First-principles data

Crystal, Case, Functional, Remark, Distance from Zr to its nearest bonded O neighbour [Å], Maximum Zr–O bond length [Å], Zirconium–carbon bond distance to the adsorbate [Å]
clean m-ZrO₂(1̄11), "surface Zr atom (bonded to 6 O, and to C of the adsorbate; 1.3 Å below the adsorbate-free surface's top heavy atom; one of 3 alike) beside intact adsorbed MgCp2, coverage 0.75 per nm²", r²SCAN+rVV10, "partly dissociated, with a bond stretched by over 18%", 2.08, 2.27, 2.61